Relaxed structures from a DFT study of a Si vacancy near the interface of HfO2 on Si(001)

They can include metastable forms and reference structures, such as a clean host or a free molecule. Learned potentials proposed many of the starting structures, and made any amorphous part.

A periodic cell (H4Hf39O90Si103, charge +1, net moment 1 μB), relaxed in r2SCAN:
236
Lattice="10.8885 0 0 0 10.8885 0 -0.3885 -0.5417 31.6355" pbc="T T T"
O 1.682 9.302 0.134
O 1.162 4.029 0.231
Si 5.334 10.418 0.355
Si 2.341 2.911 0.469
Si 0.011 5.132 0.629
Si 0.33 10.118 0.559
Si 7.468 3.159 0.651
Si 2.614 8.063 0.691
Si 5.775 4.925 0.846
Si 1.218 1.172 1.702
Si 6.61 1.182 1.658
Si 3.905 3.968 1.874
Si 9.331 3.965 1.894
Si 1.208 6.694 1.913
Si 4.004 9.393 1.981
Si 6.733 6.643 2.11
Si 10.759 8.386 2.864
Si 8.022 -0.043 3.135
Si 10.743 2.538 3.131
Si 2.631 -0.018 3.197
Si 5.311 2.573 3.165
Si 2.622 5.383 3.251
Si 5.361 8.082 3.339
Si 8.223 5.409 3.358
Si 9.375 1.261 4.538
Si 1.215 3.982 4.504
Si 6.692 4.005 4.53
Si 9.546 6.967 4.467
Si 1.216 9.485 4.482
Si 3.959 1.319 4.595
Si 3.946 6.731 4.634
Si 6.726 9.519 4.571
Si 10.811 5.466 5.831
Si 10.753 -0.074 5.894
Si 5.328 -0.041 5.932
Si 2.578 2.683 5.922
Si 8.049 2.665 5.906
Si 5.329 5.354 5.931
Si 2.559 8.133 5.903
Si 8.094 8.158 5.9
Si 9.417 4.095 7.197
Si 6.708 6.773 7.23
Si 1.211 1.312 7.251
Si 6.688 1.316 7.295
Si 3.949 4.026 7.303
Si 1.25 6.755 7.292
Si 3.942 9.484 7.255
Si 9.413 9.489 7.309
Si 2.584 -0.038 8.603
Si 10.758 2.719 8.584
Si 8.06 5.421 8.589
Si 5.315 8.117 8.596
Si 8.041 -0.043 8.666
Si 5.316 2.667 8.659
Si 2.605 5.403 8.669
Si 10.76 8.111 8.654
Si 3.919 1.304 9.997
Si 9.408 1.366 9.975
Si 1.216 4.035 10.011
Si 6.699 4.08 9.957
Si 9.391 6.746 10.01
Si 3.984 6.774 10.008
Si 1.25 9.493 9.978
Si 6.639 9.476 9.999
Si -0.097 -0.001 11.313
Si 8.054 2.746 11.326
Si 2.606 8.145 11.347
Si 7.979 8.08 11.346
Si 5.259 -0.053 11.366
Si 2.573 2.666 11.378
Si -0.133 5.399 11.389
Si 5.342 5.394 11.359
Si 6.61 1.423 12.607
Si 9.381 9.501 12.564
Si 3.965 4.031 12.705
Si 1.273 6.769 12.707
Si 1.223 1.319 12.782
Si 9.394 4.054 12.782
Si 6.652 6.726 12.795
Si 3.911 9.479 12.783
Si 8.01 0.041 13.796
Si -0.172 8.155 13.938
Si 5.294 2.692 14.119
Si 2.671 5.409 14.08
Si 5.245 8.078 14.135
Si 2.565 -0.035 14.188
Si -0.101 2.719 14.158
Si 8.02 5.366 14.193
Si 6.698 9.599 15.145
Si 9.26 1.317 15.292
Si 9.486 6.776 15.39
Si 1.134 9.422 15.429
Si 1.329 4.095 15.503
Si 3.979 1.309 15.562
Si 6.612 4.023 15.597
Si 3.938 6.721 15.629
Si 8.127 8.346 16.424
Si 10.331 10.6 16.563
Si 5.569 -0.008 16.747
Si 0.347 5.869 16.699
Si 1.997 7.616 16.651
Si 7.702 2.294 16.776
Si 2.919 2.969 16.89
Si 5.155 5.204 17.097
O 9.183 9.488 17.204
O 6.659 1.109 17.325
O 6.986 7.647 17.311
O 4.044 4.017 17.588
O 10.569 0.44 18.027
H 8.403 2.84 17.965
O 5.011 9.908 17.968
H 2.176 8.04 18.057
O -0.026 5.418 18.206
O 2.346 2.353 18.3
O 5.737 5.769 18.525
Hf 5.971 8.016 19.003
Hf 9.191 10.26 19.314
O 7.697 8.996 19.387
Hf 0.97 1.412 19.454
O 1.662 10.321 19.548
O 3.906 7.934 19.565
Hf 3.668 10.03 19.708
O 10.554 2.856 19.794
O 8.562 6.169 19.835
O 8.046 0.931 19.898
O 4.286 1.103 19.925
Hf 10.096 4.877 19.945
O 5.939 3.044 20.033
Hf 3.89 3.209 20.139
O 10.098 8.776 20.297
O 2.443 4.59 20.45
Hf 6.815 4.99 20.43
O 8.478 3.795 20.637
O 5.483 9.794 20.633
O 6.502 7.158 20.735
O 10.458 0.405 20.791
Hf 6.205 0.99 20.771
O 4.783 5.103 21.02
O 2.042 1.994 21.073
Hf 3.306 6.667 21.113
Hf 8.371 7.874 21.169
Hf 9.188 2.042 21.384
O 0.319 5.296 21.532
Hf 0.828 9.612 21.483
O 1.493 7.678 21.566
O 2.921 10.105 21.65
O 7.679 9.875 21.862
O 7.291 1.982 22.205
O 3.988 2.937 22.198
Hf 1.642 3.84 22.263
O 4.414 7.698 22.309
O 9.119 6.356 22.415
O 6.875 4.941 22.487
O -0.255 2.858 22.584
O 5.212 0.524 22.651
Hf 3.175 0.915 22.728
Hf 5.709 9.15 22.703
O 10.175 8.737 22.846
O 2.969 5.509 22.884
Hf 0.137 6.782 22.983
Hf 4.955 4.581 23.145
O 7.393 7.961 23.241
O 1.008 -0.209 23.291
O 9.18 0.818 23.453
O 2.021 2.302 23.695
Hf 8.624 9.776 23.721
Hf 7.837 6.009 24.01
Hf 0.191 1.536 24.118
Hf 6.824 1.492 24.126
O 0.828 5.06 24.071
O 6.716 10.376 24.344
O 5.833 3.222 24.389
O 1.579 7.785 24.351
O 3.22 -0.14 24.537
O 5.726 5.988 24.487
O 4.912 8.697 24.703
O 9.916 6.65 24.847
O 3.622 4.335 24.945
Hf 2.548 6.056 24.941
O 8.504 4.418 25.303
Hf 1.582 9.628 25.281
O 5.234 1.286 25.65
O 0.28 2.882 25.63
O 8.831 9.637 25.735
O 0.641 0.426 25.839
O 7.994 1.523 25.843
Hf 10.516 4.818 25.798
O 7.637 7.1 25.795
Hf 4.672 10.309 25.917
Hf 5.649 7.305 25.969
Hf 4.428 3.055 26.139
O 3.656 6.873 26.441
O 1.428 5.683 26.581
Hf 9.386 7.778 26.567
O 0.285 8.763 26.778
O 2.964 9.568 26.809
Hf 7.789 3.274 26.961
O 6.183 9.254 27.023
O 5.854 4.065 27.065
Hf 7.958 -0.153 27.353
Hf 0.391 1.774 27.436
O 2.795 2.745 27.385
O 9.764 3.347 27.459
O 9.908 5.995 27.527
O 6.056 6.704 27.902
O 4.423 0.385 28.047
O 9.761 0.471 28.002
O 7.053 1.652 28.103
Hf 2.483 6.717 28.167
O 8.828 8.856 28.239
O 1.329 0.18 28.649
O 7.828 4.333 28.783
O 3.797 5.311 28.773
Hf -0.146 9.626 28.788
Hf 3.045 9.959 28.862
O 0.674 3.002 29.046
Hf 10.26 4.658 29.03
Hf 5.951 4.99 28.993
O 4.211 8.286 28.985
O 1.584 8.438 29.02
Hf 6.217 8.436 29.016
Hf 2.672 3.603 29.179
O 1.324 5.381 29.216
O 6.872 10.357 29.271
Hf 5.619 1.156 29.389
O 4.972 3.09 29.461
O 7.116 6.882 30.147
O 4.335 -0.291 30.627
O 2.715 2.231 30.689
O 10.132 9.762 30.746
H 7.417 2.374 30.83
O 9.813 5.106 30.901
O 5.381 5.473 31.121
H 2.948 6.897 31.182
O 5.75 8.492 31.368
Si 6.328 6.896 31.556

A periodic cell (H4Hf39O90Si103, charge +1, net moment 1 μB), relaxed in r2SCAN:
236
Lattice="10.8885 0 0 0 10.8885 0 -0.3885 -0.5417 31.6355" pbc="T T T"
O 1.787 9.441 0.081
O 6.706 9.651 0.168
O 1.294 4.181 0.253
Si 7.321 8.164 0.277
Si 2.429 3.022 0.542
Si 0.405 10.196 0.537
Si 0.089 5.244 0.625
Si 5.614 10.859 0.628
Si 5.914 4.919 0.71
Si 2.746 8.226 0.663
Si 7.62 3.214 0.767
Si 1.265 1.272 1.719
Si 4.046 4.071 1.916
Si 1.311 6.84 1.874
Si 4.123 9.585 1.949
Si 6.783 1.426 2.008
Si 9.449 4.086 1.951
Si 6.727 6.739 2.015
Si 10.831 8.483 2.876
Si 2.694 0.085 3.207
Si 10.818 2.631 3.183
Si 2.692 5.489 3.234
Si 8.15 0.042 3.293
Si 5.358 2.745 3.34
Si 8.232 5.531 3.339
Si 5.412 8.204 3.316
Si 1.297 4.083 4.518
Si 9.579 7.062 4.465
Si 1.281 9.591 4.499
Si 9.487 1.369 4.639
Si 6.752 4.159 4.617
Si 4.008 6.838 4.628
Si 6.782 9.581 4.621
Si 3.995 1.404 4.653
Si -0.038 5.548 5.828
Si 2.612 8.221 5.912
Si 8.15 8.23 5.941
Si -0.046 0.011 5.958
Si 5.37 0.029 5.964
Si 2.624 2.775 5.965
Si 8.104 2.767 5.954
Si 5.375 5.488 5.984
Si 9.476 4.182 7.232
Si 1.277 1.4 7.308
Si 6.732 1.395 7.316
Si 4 4.117 7.331
Si 1.291 6.834 7.293
Si 6.761 6.867 7.286
Si 3.987 9.556 7.287
Si 9.468 9.568 7.338
Si 2.635 0.03 8.642
Si -0.091 2.79 8.621
Si 8.103 5.488 8.624
Si 5.353 8.194 8.636
Si 8.079 0.027 8.686
Si 5.355 2.739 8.681
Si 2.634 5.476 8.685
Si -0.086 8.175 8.674
Si 3.964 1.37 10.027
Si 9.442 1.428 9.999
Si 1.256 4.101 10.037
Si 6.739 4.138 9.981
Si 4.017 6.834 10.028
Si 9.433 6.81 10.037
Si 6.677 9.547 10.028
Si 1.288 9.553 10
Si -0.072 0.048 11.33
Si 8.08 2.792 11.35
Si 5.291 0.003 11.393
Si 2.601 2.72 11.401
Si -0.105 5.449 11.414
Si 5.367 5.441 11.376
Si 8.006 8.132 11.367
Si 2.631 8.193 11.367
Si 6.637 1.47 12.632
Si 9.407 9.548 12.581
Si 3.993 4.075 12.727
Si 1.301 6.811 12.727
Si 1.244 1.365 12.797
Si 9.419 4.096 12.8
Si 6.676 6.767 12.81
Si 3.936 9.522 12.797
Si 8.025 0.074 13.814
Si -0.158 8.185 13.947
Si 5.31 2.723 14.138
Si 2.689 5.441 14.101
Si 5.257 8.107 14.146
Si 2.579 -0.002 14.194
Si -0.089 2.752 14.176
Si 8.033 5.392 14.207
Si 6.709 9.621 15.152
Si 9.268 1.348 15.309
Si 9.502 6.796 15.396
Si 1.151 9.447 15.429
Si 1.344 4.118 15.519
Si 3.99 1.328 15.57
Si 6.628 4.042 15.616
Si 3.954 6.75 15.648
Si 8.122 8.347 16.423
Si 10.338 -0.279 16.548
Si 0.361 5.892 16.711
Si 2.008 7.645 16.658
Si 5.566 -0.007 16.755
Si 7.7 2.301 16.8
Si 2.923 2.974 16.902
Si 5.157 5.209 17.102
O 9.19 9.489 17.193
O 6.652 1.113 17.337
O 6.987 7.651 17.318
O 4.042 4.028 17.589
O 10.577 0.434 18.016
H 8.394 2.841 17.995
O 5 9.891 17.962
H 2.174 8.087 18.06
O -0.019 5.43 18.214
O 2.363 2.333 18.308
O 5.745 5.76 18.534
Hf 5.959 7.987 19.017
Hf 9.209 10.214 19.284
Hf 0.972 1.378 19.443
O 7.693 8.973 19.405
O 1.636 10.27 19.531
O 3.88 7.856 19.565
Hf 3.637 9.962 19.686
O 10.555 2.823 19.779
O 8.546 6.144 19.833
O 8.049 0.867 19.864
O 4.28 1.028 19.931
Hf 10.079 4.845 19.928
O 5.929 2.988 20.003
Hf 3.895 3.14 20.159
O 10.089 8.72 20.278
Hf 6.787 4.943 20.413
O 2.426 4.519 20.468
O 8.461 3.756 20.604
O 5.444 9.699 20.612
Hf 6.206 0.871 20.745
O 6.485 7.126 20.748
O 10.452 0.359 20.773
O 4.765 5.029 21.018
O 2.04 1.93 21.069
Hf 3.284 6.574 21.107
Hf 8.36 7.83 21.16
Hf 9.166 1.997 21.341
O 0.289 5.243 21.523
Hf 0.81 9.543 21.46
O 1.467 7.61 21.577
O 2.9 10.048 21.63
O 7.569 9.868 21.893
O 7.27 1.922 22.14
O 4.008 2.837 22.211
Hf 1.598 3.763 22.254
O 4.362 7.624 22.301
O 9.075 6.306 22.407
O 6.847 4.924 22.459
O 5.212 0.444 22.638
O 10.602 2.781 22.56
Hf 3.171 0.855 22.713
Hf 5.649 9.061 22.71
O 10.097 8.683 22.817
O 2.982 5.374 22.914
Hf 0.095 6.72 22.985
Hf 4.978 4.463 23.186
O 0.972 -0.335 23.289
O 7.357 7.931 23.258
O 9.135 0.741 23.416
O 1.976 2.206 23.663
Hf 8.561 9.712 23.714
Hf 6.77 1.456 24.047
O 0.788 4.981 24.033
Hf 7.767 5.972 23.994
Hf 0.149 1.429 24.08
O 6.022 3.223 24.341
O 1.554 7.662 24.355
O 3.212 -0.262 24.488
O 5.635 5.949 24.474
O 6.6 10.327 24.454
O 4.878 8.561 24.704
O 9.859 6.606 24.829
Hf 2.551 5.898 24.911
O 3.606 4.147 25.088
O 8.475 4.373 25.183
Hf 1.567 9.529 25.224
O 5.076 1.341 25.575
O 0.181 2.789 25.551
Hf 10.432 4.726 25.741
O 8.804 9.562 25.709
O 0.631 0.335 25.816
O 7.953 1.469 25.764
Hf 4.744 10.264 25.817
O 7.554 6.975 25.852
Hf 5.563 7.207 26.035
Hf 4.256 2.92 26.457
O 1.332 5.526 26.503
O 3.562 6.749 26.47
Hf 9.328 7.704 26.555
O 3.005 9.391 26.715
Hf 7.685 3.266 26.807
O 0.26 8.656 26.774
O 5.82 4.145 26.875
O 6.143 9.162 26.998
Hf 7.951 -0.126 27.267
O 9.669 3.294 27.349
Hf 0.363 1.746 27.379
O 2.381 2.601 27.384
O 9.833 5.916 27.49
O 4.374 0.302 27.931
O 9.741 0.377 27.966
O 7.04 1.702 28.001
Hf 2.18 6.524 28.061
O 5.916 6.718 28.07
O 8.783 8.774 28.238
O 1.303 0.09 28.632
O 7.731 4.336 28.7
O 3.554 5.224 28.715
Hf 2.99 9.825 28.651
O 4.641 2.925 28.757
Hf 5.742 4.866 28.849
Hf -0.192 9.567 28.77
Hf 9.961 4.545 29.01
O 1.599 8.311 28.954
Hf 6.346 8.493 29.025
O 6.91 -0.451 29.11
O 0.403 2.875 29.125
Hf 2.38 3.533 29.191
O 1.077 5.258 29.164
Hf 5.56 1.131 29.253
O 4.45 8.698 29.43
O 7.264 7.218 30.427
O 2.743 2.309 30.727
O 10.141 9.733 30.743
O 5.394 4.833 30.805
O 4.794 0.25 30.927
O 9.772 5.088 30.92
H 7.455 2.286 30.951
H 3.065 7.005 31.177

A periodic cell (H4Hf39O90Si103, charge +2), relaxed in r2SCAN:
236
Lattice="10.8885 0 0 0 10.8885 0 -0.3885 -0.5417 31.6355" pbc="T T T"
O 6.73 9.615 0.088
O 1.388 4.36 0.275
Si 7.422 8.159 0.26
Si 2.555 3.222 0.556
Si 0.11 5.349 0.61
Si 2.805 8.389 0.584
Si 5.662 10.822 0.616
Si 7.678 3.202 0.741
Si 5.998 4.941 0.695
Si 1.441 1.364 1.526
Si 1.154 7.139 1.777
Si 9.505 4.107 1.915
Si 4.14 4.198 1.948
Si 6.923 1.349 1.973
Si 6.811 6.75 2.003
Si 4.194 9.577 1.987
Si 2.703 0.09 3.136
Si -0.012 2.606 3.07
Si 2.654 5.655 3.156
Si 10.636 8.473 3.213
Si 8.365 10.739 3.234
Si 5.431 2.714 3.305
Si 8.264 5.495 3.345
Si 5.473 8.181 3.329
Si 1.333 4.108 4.421
Si 1.299 9.643 4.534
Si 9.553 1.344 4.573
Si 4.02 1.397 4.602
Si 6.78 4.133 4.61
Si 4.021 6.859 4.625
Si 9.544 6.945 4.637
Si 6.857 9.564 4.61
Si 5.408 0.023 5.923
Si 8.15 2.733 5.915
Si 2.659 2.8 5.903
Si 0.007 5.461 5.876
Si 2.645 8.241 5.922
Si -0.012 0.052 5.991
Si 5.385 5.474 5.966
Si 8.133 8.207 6.016
Si 1.321 1.442 7.303
Si 6.763 1.383 7.291
Si 4.02 4.11 7.315
Si 9.5 4.123 7.251
Si 1.323 6.826 7.288
Si 6.743 6.844 7.317
Si 4.029 9.567 7.284
Si 9.496 9.57 7.345
Si 2.668 0.046 8.628
Si 8.119 5.463 8.619
Si 8.096 0.02 8.688
Si 5.382 2.729 8.662
Si -0.063 2.773 8.651
Si 2.661 5.469 8.685
Si -0.061 8.166 8.672
Si 5.356 8.188 8.658
Si 3.991 1.371 10.025
Si 9.461 1.412 10.01
Si 1.277 4.104 10.047
Si 6.755 4.123 9.98
Si 4.025 6.827 10.043
Si 9.449 6.799 10.027
Si 6.695 9.541 10.034
Si 1.315 9.555 9.985
Si -0.052 0.032 11.332
Si 5.306 -0.002 11.398
Si 2.624 2.715 11.402
Si 8.095 2.781 11.353
Si -0.091 5.448 11.418
Si 5.384 5.431 11.377
Si 8.024 8.12 11.365
Si 2.641 8.193 11.369
Si 6.649 1.463 12.639
Si 9.423 9.536 12.582
Si 4.009 4.069 12.732
Si 1.309 6.814 12.73
Si 1.262 1.357 12.794
Si 9.43 4.09 12.8
Si 6.69 6.759 12.809
Si 3.946 9.518 12.801
Si 8.037 0.064 13.814
Si -0.147 8.182 13.956
Si 5.319 2.716 14.147
Si 2.699 5.439 14.096
Si 5.266 8.098 14.145
Si 2.588 -0.009 14.202
Si -0.076 2.742 14.171
Si 8.041 5.385 14.209
Si 6.714 9.615 15.152
Si 9.279 1.34 15.305
Si 9.507 6.793 15.394
Si 1.157 9.444 15.444
Si 1.351 4.116 15.511
Si 3.998 1.322 15.581
Si 6.635 4.037 15.622
Si 3.958 6.743 15.648
Si 8.124 8.338 16.421
Si 10.332 10.6 16.556
Si 0.363 5.887 16.701
Si 2.013 7.636 16.664
Si 5.579 -0.011 16.763
Si 7.713 2.296 16.796
Si 2.921 2.973 16.9
Si 5.156 5.201 17.104
O 9.179 9.486 17.202
O 6.672 1.104 17.342
O 6.983 7.632 17.306
O 4.044 4.018 17.61
O 10.55 0.435 18.027
H 8.41 2.833 17.992
O 5.015 9.889 17.979
H 2.179 8.067 18.07
O -0.035 5.422 18.2
O 2.344 2.351 18.313
O 5.732 5.759 18.543
Hf 5.951 7.981 18.991
Hf 9.17 10.236 19.289
Hf 0.944 1.391 19.435
O 7.661 8.98 19.391
O 1.634 10.292 19.537
O 3.886 7.89 19.573
Hf 3.64 9.991 19.694
O 10.519 2.831 19.78
O 8.508 6.149 19.811
O 8.006 0.891 19.896
O 4.257 1.062 19.919
Hf 10.041 4.854 19.903
O 5.902 3.011 20.021
Hf 3.857 3.167 20.116
O 10.068 8.741 20.259
O 2.402 4.544 20.448
Hf 6.761 4.959 20.422
O 8.428 3.77 20.619
O 5.428 9.76 20.659
O 10.428 0.374 20.777
Hf 6.165 0.937 20.768
O 6.457 7.134 20.751
O 4.737 5.061 21.024
O 2.005 1.948 21.065
Hf 3.292 6.625 21.109
Hf 8.33 7.854 21.145
Hf 9.134 2.015 21.346
Hf 0.795 9.567 21.446
O 0.258 5.268 21.489
O 1.456 7.633 21.556
O 2.88 10.077 21.643
O 7.601 9.846 21.867
O 7.242 1.947 22.203
O 3.964 2.862 22.179
Hf 1.573 3.789 22.215
O 4.337 7.674 22.341
O 9.037 6.31 22.386
O 10.586 2.806 22.547
O 6.795 4.858 22.498
O 5.175 0.487 22.675
Hf 3.143 0.876 22.726
Hf 5.643 9.115 22.73
O 10.094 8.693 22.787
O 2.949 5.411 22.887
Hf 0.068 6.753 22.932
Hf 4.895 4.472 23.178
O 0.971 -0.314 23.303
O 7.33 7.937 23.26
O 9.142 0.755 23.404
O 1.962 2.247 23.658
Hf 8.564 9.735 23.695
Hf 0.138 1.446 24.033
O 0.758 5.043 24.001
Hf 7.714 5.983 23.954
Hf 6.736 1.435 24.096
O 1.524 7.732 24.342
O 5.724 3.113 24.432
O 6.663 10.332 24.361
O 5.592 5.967 24.463
O 3.196 -0.192 24.57
O 9.824 6.649 24.798
O 4.857 8.642 24.779
Hf 2.515 5.973 24.866
O 3.531 4.227 25.065
O 8.424 4.388 25.167
Hf 1.556 9.574 25.266
O 0.128 2.863 25.464
Hf 10.394 4.804 25.687
O 8.777 9.593 25.721
O 0.628 0.408 25.838
O 5.187 1.235 25.819
O 7.974 1.494 25.786
O 7.525 6.974 25.83
Hf 5.548 7.232 26.024
Hf 4.595 10.25 26.019
Hf 4.333 2.974 26.331
O 3.541 6.819 26.44
O 1.309 5.559 26.463
Hf 9.267 7.712 26.494
O 0.206 8.684 26.727
Hf 7.698 3.296 26.838
O 5.856 4.198 26.838
O 2.857 9.529 26.904
O 6.161 9.193 27.032
Hf 0.336 1.912 27.242
Hf 7.969 -0.083 27.286
O 2.375 2.557 27.304
O 9.694 3.372 27.313
O 9.825 5.97 27.472
O 9.864 0.366 27.951
Hf 2.196 6.521 28.008
O 4.323 0.189 28.143
O 7.092 1.721 28.052
O 5.948 6.737 28.059
O 8.777 8.766 28.252
O 4.653 2.908 28.655
O 7.747 4.354 28.684
O 3.586 5.216 28.652
Hf -0.235 9.482 28.656
Hf 5.748 4.884 28.828
O 1.58 8.264 28.862
Hf 10.004 4.591 28.996
Hf 6.412 8.482 29.049
Hf 3.043 9.726 29.033
O 6.927 -0.437 29.13
O 0.427 2.877 29.076
Hf 2.421 3.53 29.111
O 1.107 5.25 29.125
Hf 5.568 1.149 29.286
O 4.49 8.525 29.505
O 1.324 -0.03 29.598
O 7.367 7.203 30.408
O 2.844 2.472 30.727
O 10.36 9.537 30.677
O 5.437 4.818 30.78
O 4.741 0.168 30.912
H 7.5 2.299 30.913
O 9.783 5.119 30.888
Si 0.806 10.321 31.147
H 3.086 6.886 31.299
O 2.057 9.22 31.293

A periodic cell (H4Hf39O90Si103, charge +3, net moment 1 μB), relaxed in r2SCAN:
236
Lattice="10.8885 0 0 0 10.8885 0 -0.3885 -0.5417 31.6355" pbc="T T T"
O 1.714 9.562 0.044
O 6.677 9.629 0.195
Si 0.621 10.717 0.185
O 1.289 4.277 0.332
Si 7.304 8.148 0.267
Si 2.45 3.145 0.568
Si 0.025 5.289 0.635
Si 5.613 10.863 0.623
Si 5.926 4.909 0.713
Si 2.605 8.31 0.695
Si 7.61 3.177 0.785
Si 1.325 1.404 1.804
Si 1.114 6.971 1.911
Si 4.086 9.596 1.937
Si 6.848 1.349 2.031
Si 4.057 4.124 1.961
Si 9.412 4.099 1.965
Si 6.719 6.734 2.021
Si 2.66 0.051 3.239
Si 10.765 2.667 3.225
Si 2.611 5.557 3.237
Si 5.373 8.192 3.304
Si 10.623 8.415 3.254
Si 8.271 10.775 3.296
Si 5.367 2.704 3.353
Si 8.188 5.508 3.375
Si 1.279 4.094 4.539
Si 6.721 4.133 4.643
Si 3.97 6.847 4.64
Si 6.777 9.537 4.622
Si 1.246 9.603 4.599
Si 9.476 1.331 4.661
Si 3.977 1.384 4.666
Si 9.482 6.931 4.676
Si -0.054 5.467 5.94
Si -0.065 0.028 6.041
Si 5.365 0.006 5.967
Si 8.076 2.734 5.97
Si 2.609 2.768 5.976
Si 5.334 5.476 5.995
Si 2.599 8.209 5.966
Si 8.069 8.199 6.038
Si 6.707 1.373 7.335
Si 3.973 4.107 7.347
Si 9.446 4.115 7.293
Si 1.271 6.819 7.338
Si 6.695 6.834 7.347
Si 3.983 9.546 7.315
Si 1.27 1.413 7.353
Si 9.432 9.555 7.376
Si 2.627 0.023 8.666
Si 8.05 0.016 8.724
Si 5.332 2.727 8.696
Si 10.779 2.763 8.686
Si 2.616 5.46 8.722
Si 8.073 5.46 8.656
Si 5.315 8.179 8.689
Si 10.776 8.163 8.708
Si 3.947 1.366 10.047
Si 9.42 1.404 10.037
Si 6.711 4.117 10.005
Si 1.27 9.545 10.014
Si 1.236 4.094 10.072
Si 3.985 6.819 10.064
Si 9.407 6.793 10.055
Si 6.654 9.533 10.057
Si -0.087 0.031 11.36
Si 5.27 -0.006 11.421
Si 2.586 2.709 11.433
Si 8.061 2.781 11.379
Si -0.127 5.443 11.445
Si 5.347 5.429 11.403
Si 7.986 8.119 11.397
Si 2.603 8.184 11.395
Si 6.615 1.461 12.646
Si 9.397 9.528 12.598
Si 3.979 4.066 12.745
Si 1.282 6.8 12.745
Si 1.227 1.354 12.814
Si 9.399 4.089 12.816
Si 6.659 6.755 12.827
Si 3.913 9.516 12.809
Si 8.017 0.067 13.839
Si -0.17 8.177 13.98
Si 2.675 5.437 14.127
Si 2.563 -0.011 14.216
Si -0.107 2.744 14.193
Si 5.303 2.72 14.164
Si 8.012 5.384 14.233
Si 5.234 8.098 14.165
Si 6.679 9.621 15.144
Si 9.25 1.353 15.323
Si 9.482 6.787 15.404
Si 1.141 9.442 15.45
Si 1.319 4.114 15.518
Si 3.977 1.329 15.562
Si 6.617 4.039 15.635
Si 3.937 6.75 15.664
Si 8.099 8.349 16.448
Si 10.322 -0.279 16.557
Si 0.347 5.894 16.732
Si 1.996 7.646 16.684
Si 5.553 -0.007 16.771
Si 7.69 2.304 16.83
Si 2.908 2.976 16.912
Si 5.145 5.212 17.117
O 9.168 9.49 17.181
O 6.639 1.111 17.337
O 6.947 7.647 17.301
O 4.027 4.032 17.577
O 4.979 9.885 17.945
O 10.558 0.433 18.017
H 8.383 2.838 18.025
H 2.158 8.079 18.087
O -0.022 5.416 18.222
O 2.352 2.322 18.299
O 5.734 5.76 18.54
Hf 5.947 7.981 19.039
Hf 9.2 10.214 19.291
Hf 0.962 1.377 19.448
O 7.694 8.959 19.382
O 3.874 7.851 19.55
O 1.625 10.266 19.509
Hf 3.623 9.958 19.678
O 10.544 2.82 19.77
O 8.53 6.134 19.808
O 8.045 0.87 19.855
O 4.278 1.021 19.919
Hf 10.064 4.838 19.941
O 5.931 2.984 19.976
Hf 3.901 3.135 20.162
O 10.091 8.71 20.256
Hf 6.786 4.932 20.412
O 2.431 4.512 20.455
O 8.457 3.75 20.615
O 5.448 9.685 20.582
Hf 6.202 0.865 20.733
O 10.449 0.353 20.769
O 6.484 7.125 20.76
O 4.767 5.02 21.014
O 2.046 1.93 21.056
Hf 3.276 6.562 21.093
Hf 8.37 7.822 21.148
Hf 9.16 1.989 21.347
Hf 0.807 9.532 21.438
O 0.299 5.24 21.512
O 1.466 7.603 21.553
O 2.894 10.039 21.61
O 7.581 9.855 21.863
O 7.257 1.922 22.131
O 4.031 2.821 22.202
Hf 1.6 3.761 22.244
O 4.352 7.621 22.283
O 9.079 6.29 22.38
O 10.609 2.784 22.544
O 6.848 4.903 22.455
O 5.218 0.422 22.612
Hf 3.182 0.849 22.688
Hf 5.656 9.038 22.684
O 10.096 8.675 22.791
O 2.984 5.369 22.897
Hf 0.099 6.717 22.965
Hf 4.975 4.459 23.181
O 7.372 7.927 23.248
O 0.974 -0.346 23.269
O 9.142 0.745 23.387
O 1.987 2.197 23.643
Hf 8.566 9.716 23.688
Hf 6.758 1.46 24.037
O 0.795 4.984 24.019
Hf 7.768 5.963 23.971
Hf 0.157 1.427 24.057
O 1.566 7.659 24.323
O 3.236 -0.282 24.442
O 6.014 3.229 24.367
O 6.608 10.328 24.435
O 5.64 5.949 24.455
O 4.9 8.543 24.679
O 9.862 6.61 24.806
Hf 2.553 5.904 24.892
O 3.61 4.152 25.058
O 8.485 4.375 25.163
Hf 1.592 9.539 25.159
O 5.069 1.328 25.536
O 0.188 2.799 25.517
O 7.952 1.477 25.74
Hf 10.44 4.734 25.719
O 8.799 9.556 25.683
O 0.68 0.349 25.785
O 7.555 6.953 25.843
Hf 4.769 10.25 25.776
Hf 5.565 7.194 26.022
Hf 4.286 2.929 26.411
O 1.34 5.531 26.49
O 3.571 6.742 26.458
Hf 9.312 7.692 26.519
O 0.264 8.671 26.708
O 3.031 9.379 26.668
Hf 7.701 3.276 26.786
O 5.832 4.156 26.872
O 6.153 9.154 26.98
Hf 7.958 -0.117 27.234
Hf 0.401 1.778 27.333
O 2.413 2.631 27.348
O 9.689 3.314 27.326
O 9.845 5.93 27.476
O 4.408 0.305 27.904
O 9.771 0.405 27.855
O 7.055 1.709 27.982
Hf 2.191 6.527 28.045
O 5.926 6.717 28.066
O 8.824 8.793 28.208
O 1.362 0.119 28.551
Hf -0.144 9.599 28.581
Hf 3.026 9.828 28.587
O 7.747 4.337 28.688
O 3.57 5.242 28.72
O 4.652 2.927 28.761
Hf 5.759 4.863 28.844
O 1.611 8.332 28.913
Hf 9.977 4.551 28.988
Hf 6.352 8.497 28.999
O 6.932 -0.452 29.091
O 0.429 2.883 29.102
Hf 5.583 1.135 29.232
Hf 2.408 3.548 29.159
O 1.092 5.265 29.158
O 4.466 8.716 29.431
O 7.282 7.236 30.42
O 10.196 10.116 30.556
O 2.726 2.376 30.755
O 5.415 4.828 30.813
O 4.823 0.284 30.939
O 9.743 5.087 30.906
H 7.484 2.271 30.973
H 2.86 7.007 31.226
